Computed values

| crystal | symmetry | system | theory | remark | result |
|---|---|---|---|---|---|
| one Na atom on free-standing pristine monolayer 1H-NbS2 | - | - | rev-vdW-DF2 | the same calculation in r2SCAN+rVV10 missed its lab check | binding energy (at its deepest site, against the free atom, positive if bound) 3.19 eV; energy relative to the free atom (at the transition state for passing through) 2.52 eV; energy relative to bulk Na (at its deepest site) -2.17 eV; energy relative to bulk Na (at the transition state for passing through) 3.54 eV |
| clean (110) surface of molybdenum | - | surface Mo atom (bonded to 10 Mo, and to Ga of the adsorbate; 0.1 Å above the adsorbate-free surface's top heavy atom; one of 3 alike) beside reacted GaCl3 (split into Ga (on Mo) and 3 × Cl (on Mo)), coverage 0.89 per nm² | r2SCAN+rVV10 | other products may be lower | shortest bond length Mo-Mo 2.67 Å; longest bond length Mo-Mo 3.18 Å; bond length Mo-Ga (to the adsorbate) 2.98 Å |
| CH3O adsorbed on Cu(111) | - | - | rev-vdW-DF2 | this method missed its lab check | formation energy (against CH4(g), H2O(g) and H2(g)) 0.90 eV |
| RuCl + O⁺ + 2e⁻ channel in the electron ionization of gas-phase RuOCl | - | - | B2GP-PLYP-D3(BJ)//ωB97X-D3(BJ) | not checked against measurements; a ground state's spin is unsure | thermochemical threshold energy at 0 K 18.52 eV |
| a-InGaZnO<sub>4</sub> model prepared by cooling at 270 K/ps | - | O atom (bonded to 1 In, 1 Ga and 1 Zn at 1.80 to 2.06 Å), defect-free, quenched sample 1 | r2SCAN with semicore states | such values missed their lab check; a learned potential made the glass | quadrupole coupling C_Q of ¹⁷O 5.12 MHz |
| Sc-doped rocksalt GaN with 41.7% of the cation sites substituted | - | stress-free, one quasi-random Ga28Sc20N48 cell | HSE06 on r2SCAN+rVV10 geometries | not checked against measurements | highest filled level relative to the wurtzite phase's (aligned at the anions) 0.72 eV; lowest empty level relative to the wurtzite phase's (aligned at the anions) -0.49 eV |
| the reaction AlH3(N(CH3)3)(g) + 1/2 [RhCl(CO)2]2(g) → Rh(s) + AlCl(g) + N(CH3)3(g) + 2 CO(g) + 3/2 H2(g) | - | - | RPBE//rev-vdW-DF2 | this method missed its lab check, putting depositions too far uphill | electronic reaction energy 1.80 eV; reaction free energy with each gas at 1 bar (200 °C) -1.01 eV; reaction free energy with each gas at 1 bar (300 °C) -1.55 eV; reaction free energy with each gas at 1 bar (400 °C) -2.08 eV |
| Hf<sub>2</sub>Si<sub>2</sub>O<sub>5</sub>N<sub>2</sub> (amorphous) | - | reaction Si-O + H2O → Si-OH + H-O of one molecule with one Si-O bond, at one 1.64 Å bond picked for a low transition state, with the attacked Si bonded to 3 O and 1 N, and the leaving O to 1 Si and 2 Hf at angles of 90° and 138° to the bond, at the transition state | r2SCAN+rVV10 | a learned potential made the glass; other bonds change too; the attacked bond doesn't fully break | imaginary wavenumber with the rest of the glass held still 100 cm-1; distance from the attacked Si to the leaving O 1.70 Å; distance from the attacked Si to the molecule's O 2.70 Å; distance from the molecule's O to the transferred H 1.49 Å; distance from the leaving O to the transferred H 1.07 Å |
| wurtzite ZnO doped with 8.33% Be on the cation sites | - | (0001) film at +1% biaxial strain, one quasi-random Zn44Be4O48 cell | LDA | not checked against measurements | lattice constant a 3.173 Å; lattice constant c 5.031 Å |
| near-interfacial V_O in an amorphous HfO<sub>2</sub>/In<sub>3</sub>GaZn<sub>2</sub>O<sub>8</sub> bilayer, both layers amorphous | - | 6.3 Å into the amorphous In3GaZn2O8 from interface 2, total charge 0, reaction: the O vacancy + H2 → 2 H on its cations | r2SCAN + transition-state theory with a kT/h prefactor | one path at one site in one model; may include a change elsewhere in the stack; not checked against measurements | log10 of the zero-point-corrected forward rate per second (at 125 °C) 5.2; log10 of the zero-point-corrected forward rate per second (at 400 °C) 8.6; log10 of the zero-point-corrected reverse rate per second (at 125 °C) 0.7; log10 of the zero-point-corrected reverse rate per second (at 400 °C) 5.9 |
| cubic RuAl | Pm-3m | Pd replacing Ru, rich limits set by the pure elements or spontaneous vacancies, ignoring other compounds | RPBE on r2SCAN geometries | not checked against measurements | solution energy (Ru-rich, Pd from bulk Pd) -0.90 eV; solution energy (Al-rich, Pd from bulk Pd) -2.16 eV |
| P42/nmc HfO<sub>2</sub> with 75 cation% Zr layered plane by plane into adjacent cation planes normal to the polar phase's b-axis | - | stress-free, Zr24Hf8O64 cell | LDA | the same calculation in r2SCAN+rVV10 missed its lab check | mean static permittivity (at fixed strain) 43.1; lowest principal static permittivity (at fixed strain) 19.8; middle principal static permittivity (at fixed strain) 53.9; highest principal static permittivity (at fixed strain) 55.8 |
| wurtzite GaN | P63mc | Li on Ga's site, charge -1, spin 1/2, about C3v symmetry, nucleus: Ga with 4 N at 1.88 to 1.97 Å, 3.87 Å from the atom with the most spin, mean of 6 alike | DD-PBE0 on HSE06 geometries | the isotropic part lacks core polarization | isotropic ⁶⁹Ga hyperfine coupling a -4.76 MHz; axial ⁶⁹Ga hyperfine coupling b (A∥ = a + 2b) 0.29 MHz |
| F_i in a-In-Ga-Zn-O (In:Ga:Zn = 1:3:6) | - | at a site where it rests at charge -1 as a fluoride ion, with F bonded to Ga at 1.99 Å, Zn at 2.18 Å, Fermi level at the conduction band minimum, against ½F2 | HISS | a learned potential made the glass; not checked against measurements; one site in one model | formation energy (charge -1) -4.12 eV |
| cubic NiSi<sub>2</sub>(310) surface | Fm-3m | - | RPBE//rev-vdW-DF2 | not checked against measurements | surface energy 1.1 J/m2 |
| orthorhombic NbNiSi | Pnma | r2SCAN structure, axes b < a < c | PBEsol + Boltzmann transport with a constant mean free path | the same calculation in r2SCAN missed its lab check; a component's sign depends on the scattering that is assumed | ordinary weak-field Hall coefficient at 295 K (negative if electron-like) (field along a) 1.84 ×10⁻¹⁰ m³/C; ordinary weak-field Hall coefficient at 295 K (negative if electron-like) (field along b) -2.01 ×10⁻¹⁰ m³/C; ordinary weak-field Hall coefficient at 295 K (negative if electron-like) (field along c) -4.27 ×10⁻¹⁰ m³/C; ordinary weak-field Hall coefficient at 295 K (negative if electron-like) (averaged over directions) -1.48 ×10⁻¹⁰ m³/C |
| anatase TiO<sub>2</sub>(001) hydroxylated to 4.7 terminal OH groups/nm² | - | surface O atom (bonded to 2 Ti, and to Ti of the adsorbate; 0.9 Å below the adsorbate-free surface's top heavy atom) beside the adsorbed product of the step O-H* + TiCl4 → O-TiCl3* + HCl, coverage 0.78 per nm² | r2SCAN on r2SCAN+rVV10 geometries | the real surface's full reconstruction is left out; the product may have lower forms | Bader charge of O (ground state) -1.13 e; Bader charge of O (with the core hole, counting its charge) -0.74 e |
| amorphous Al<sub>2</sub>O<sub>3</sub> film surface with an areal OH density of 7.2/nm² | - | reaction [C4H10O3P]* + Ru(tmm)(CO)3 → [C4H10O3P]Ru(tmm)(CO)2* + CO (Ru(tmm)(CO)3 = tricarbonyl(trimethylenemethane)ruthenium) at a full inhibitor layer of butylphosphonic acid (bound by BuPO3H2 + OH* → PC4H10O3* + H2O; 5.4 per nm²), 1.11 nm² cell, gas at 10 Pa | transition-state theory on ωB97M-V//r2SCAN+rVV10 | not checked against measurements; from a constrained structure, not a true saddle; one patch of a glass that a learned potential made; the final products' energy is unknown; the reference layer relaxed to a lower form; the slab has a lower form; with estimated vibrations | log10 of the net rate per site in s⁻¹, ignoring competing reactions (150 °C) -37.4; log10 of the net rate per site in s⁻¹, ignoring competing reactions (250 °C) -30.6; log10 of the net rate per site in s⁻¹, ignoring competing reactions (350 °C) -25.9 |
| cation-deficient wurtzite Al<sub>0.75</sub>Sc<sub>0.25</sub>N with 2.08% of cation sites vacant to compensate Zr on 6.25% of cation sites | - | (0001) film at -1% biaxial strain, one quasi-random Al32Sc12Zr3N48 cell, single domain | LDA | not checked against measurements | elastic constant C11 306 GPa; elastic constant C12 167 GPa; elastic constant C13 135 GPa; elastic constant C33 218 GPa; elastic constant C44 97 GPa |
| EtOH adsorbed on bare β-Ga2O3(010) | - | coverage 0.73 per nm², intact | rev-vdW-DF2//r2SCAN+rVV10 | the surface is metastable, as it has a lower form | adsorption energy (negative if bound) -1.76 eV |
| bond cleavage in CHC* yielding C2* and H* on the Mo/N-terminated (001) facet of β-phase Mo<sub>2</sub>N | - | - | rev-vdW-DF2 | this method missed its lab check | activation barrier from the adsorbed reactant 1.06 eV |
| gaseous GaCl(NEt2) | - | name: chloro(diethylamido)gallium | ωB97M-V//ωB97X-D3(BJ) | - | Ga 4s share of the orbital emptied by vertical ionization 35 %; Ga 4p share of the orbital emptied by vertical ionization 25 %; Cl 3p share of the orbital emptied by vertical ionization 16 %; N 2p share of the orbital emptied by vertical ionization 9 %; share of the orbital emptied by vertical ionization that lies outside the free atoms' occupied shells 6 %; root-mean-square radius of the orbital emptied by vertical ionization 1.9 Å |
| gaseous Nb(NH2)5⁻ | - | doublet, anion of: pentaamidoniobium | ωB97X-D3(BJ) | - | shortest Nb-N distance (center to ligand) 2.041 Å; longest Nb-N distance (center to ligand) 2.090 Å; smallest N-Nb-N angle 88 degrees; largest N-Nb-N angle 169 degrees |
| a-InGaZnO (In:Ga:Zn = 1:3:2) | - | Ga atom (bonded to 5 O at 1.86 to 2.08 Å), defect-free, quenched sample 5 | r2SCAN with semicore states | such values missed their lab check; a learned potential made the glass | quadrupole coupling C_Q of ⁷¹Ga 12.7 MHz |